Simulation summary

- Bi2O2Se (I4/mmm), (001)-oriented surface: band alignment (HSE06, as a correction to r²SCAN+rVV10) (remark: about 1.2 eV more on a face of like energy) electron injection barrier from CdTe at the most stable face (HSE06) -0.56 eV